{"formula": "gas-phase dissociative ionization e⁻ + GeCl3(hfac) → GeCl2(hfac) + Cl⁺ + 2 e⁻", "case": "hfac: hexafluoroacetylacetonato", "xc": "B2GP-PLYP-D3(BJ)//ωB97X-D3(BJ)", "remark": "not checked against measurements", "reaction threshold energy from thermochemistry at 0 K [eV]": 15.84}
{"formula": "gas-phase ion-pair formation e⁻ + Pt(MeCp)Me2(NH2) → PtMe2(NH2)⁺ + MeCp⁻ + e⁻", "xc": "B2GP-PLYP-D3(BJ)//ωB97X-D3(BJ)", "remark": "not checked against measurements", "reaction threshold energy from thermochemistry at 0 K [eV]": 8.37}
{"formula": "gas-phase dissociative ionization e⁻ + HfMe(NMe2)2 → HfMe(NMe2) + NMe2⁺ (rearranged) + 2 e⁻", "xc": "ωB97M-V//ωB97X-D3(BJ)", "remark": "not checked against measurements; the spin-orbit correction may lower a closed shell slightly too much", "reaction threshold energy from thermochemistry at 0 K [eV]": 9.54}
{"formula": "gas-phase dissociative electron attachment e⁻ + Mg(NHMe)(NEtMe) → Mg(NHMe) + NEtMe⁻", "xc": "ωB97M-V//ωB97X-D3(BJ)", "remark": "not checked against measurements", "reaction threshold energy from thermochemistry at 0 K [eV]": 2.43}
{"formula": "gas-phase dissociative electron attachment e⁻ + NiH(iPr-amd) → NiH⁻ + iPr-amd", "case": "iPr-amd: N,N'-diisopropylacetamidinato", "xc": "B2GP-PLYP-D3(BJ)//ωB97X-D3(BJ)", "remark": "not checked against measurements; a ground state's spin is unsure", "reaction threshold energy from thermochemistry at 0 K [eV]": 3.18}
{"formula": "gas-phase dissociative ionization e⁻ + triaz → (CH3)2CHNNN + iPr⁺ + 2 e⁻", "case": "parent molecule: the neutral radical of the 1,3-diisopropyltriazenido ligand", "xc": "CCSD(T)//ωB97X-D3(BJ)", "remark": "not checked against measurements", "reaction threshold energy from thermochemistry at 0 K [eV]": 8.03}
{"formula": "gas-phase dissociative ionization e⁻ + GeH3(NEt2) → GeH2(NEt2) + H⁺ + 2 e⁻", "xc": "CCSD(T)//ωB97X-D3(BJ)", "remark": "not checked against measurements", "reaction threshold energy from thermochemistry at 0 K [eV]": 16.99}
{"formula": "the gas-phase ion-pair formation e⁻ + SiCl2(OSiMe3) → SiCl(OSiMe3)⁺ + Cl⁻ + e⁻", "xc": "CCSD(T)//ωB97X-D3(BJ)", "remark": "not checked against measurements", "reaction threshold energy from thermochemistry at 0 K [eV]": 7.98}
{"formula": "gas-phase ion-pair formation e⁻ + NbF5(NCMe) → NbF5⁻ + MeCN⁺ + e⁻", "case": "NCMe: acetonitrile", "xc": "PBE0-D3(BJ)//ωB97X-D3(BJ)", "remark": "not checked against measurements", "reaction threshold energy from thermochemistry at 0 K [eV]": 10.80}
{"formula": "the gas-phase dissociative ionization e⁻ + SiMe3(hfac) → SiMe2(hfac) + CH3⁺ + 2 e⁻", "case": "hfac: hexafluoroacetylacetonato", "xc": "PBE0-D3(BJ)//ωB97X-D3(BJ)", "remark": "not checked against measurements", "reaction threshold energy from thermochemistry at 0 K [eV]": 11.36}
{"formula": "gas-phase dissociative ionization e⁻ + MnEt(CO)5 → MnEt(CO)4⁺ + CO + 2 e⁻", "xc": "B2GP-PLYP-D3(BJ)//ωB97X-D3(BJ)", "remark": "not checked against measurements; the double hybrid and the other functionals disagree", "reaction threshold energy from thermochemistry at 0 K [eV]": 9.86}
{"formula": "gas-phase dissociative electron attachment e⁻ + NbF4(OiPr) → NbF4⁻ + OiPr", "xc": "PBE0-D3(BJ)//ωB97X-D3(BJ)", "remark": "not checked against measurements", "reaction threshold energy from thermochemistry at 0 K [eV]": 2.53}
{"formula": "gas-phase dissociative ionization e⁻ + Sn(OEt)4 → Sn(OEt)3⁺ + OEt + 2 e⁻", "xc": "r2SCAN-D4//ωB97X-D3(BJ)", "remark": "not checked against measurements; a structure keeps a stray imaginary mode", "reaction threshold energy from thermochemistry at 0 K [eV]": 10.11}
{"formula": "the gas-phase dissociative ionization e⁻ + ZnEt2(OH2) → ZnEt2⁺ + H2O + 2 e⁻", "xc": "CCSD(T)//ωB97X-D3(BJ)", "remark": "not checked against measurements", "reaction threshold energy from thermochemistry at 0 K [eV]": 8.46}
{"formula": "the gas-phase dissociative ionization e⁻ + HfF4(AsH3) → HfF4 + AsH3⁺ + 2 e⁻", "xc": "CCSD(T)//ωB97X-D3(BJ)", "remark": "not checked against measurements", "reaction threshold energy from thermochemistry at 0 K [eV]": 10.00}
{"formula": "gas-phase ion-pair formation e⁻ + TiEt4 → TiEt3⁺ (rearranged) + C2H5⁻ + e⁻", "xc": "PBE0-D3(BJ)//ωB97X-D3(BJ)", "remark": "not checked against measurements", "reaction threshold energy from thermochemistry at 0 K [eV]": 8.24}